ordered Hf$_{0.2}$Ti$_{0.8}$N in I4/mmm, (110) surface, 8.6-Å-thick slab | GGA-PBEsol | surface energy per unit area: 1.49 J m⁻²
monoclinic Na$_{3}$ScF$_{6}$, (001) surface, 8.1-Å-thick slab | LDA (remark: doubtful: it includes the strain energy of another functional's geometry) | surface energy per unit area: 0.59 J m⁻²